Computed values

r²SCAN hyperfine tensor predicts that the singly negative NV centre with tin on three back sites in zinc-blende SiC subjected to a lattice strain of (+2, +2, −2) percent has a dipolar coupling b of ¹³C at C1 of 23.2 MHz.